* wurtzite GaN, boron replacing gallium complexed with a native nitrogen interstitial, charge +2, spin 1/2, about Cs symmetry, nucleus: Ga with 4 N at 1.93 to 1.95 Å, 4.98 Å from the atom with the most spin: DD-PBE0 on HSE06 geometries (remark: the isotropic part lacks core polarization) isotropic hyperfine parameter a(⁶⁹Ga) 7.48 MHz, ⁶⁹Ga anisotropic hyperfine parameter b (A∥ = a + 2b) 0.66 MHz